DFT results

Ca2MnO4, (010) film, about 14 Å thick (on the ordered crystal's own axes) by HSE06 -> ionization energy 5.61 eV
Mg2NiCu in Fm-3m, Ir substituting for Cu, 1 in 8 by PBEsol -> energy of substitution -0.49 eV
La2Zn3Ge in Pmm2, Cd substituting for Zn (next to 2 Ge and 1 Zn), 1 in 12 by MACE-MPA-0 (machine-learned potential) -> energy of substitution 0.31 eV
Sr2BeP2 in No. 36, (100) facet, d_slab = 7.9 Å by PBEsol -> calculated smallest valence-to-conduction band gap at the same k-point 0.841 eV
SrYCuS3 in No. 63, neutral vacant copper site, 36-atom supercell by vdW-DF-cx -> calculated largest energy gap near the Fermi level 1.376 eV, calculated HOMO-LUMO energy gap ΔEHL 0.000 eV
CaCo2BP in No. 107, (100) facet, d_slab = 5.4 Å by HSE12s -> density of states N(E) averaged over approximately EF ± 0.2 eV 0.341 states/eV per atom
Sr2Pt2In in No. 15 by r²SCAN+D3(BJ)-ATM -> density of states N(E) averaged over approximately EF ± 0.2 eV 0.343 states/eV per atom
MAX-phase niobium gallium carbide, tungsten dopant on a niobium site, sublattice concentration 1/16 by PBEsol -> unit-cell edge length a 3.115 angstrom, lattice constant c 13.42 angstrom, ⟨d⟩ from the doped site to its 3 NNs 2.117 angstrom, ΔV/V (per-atom volumes) -0.577 %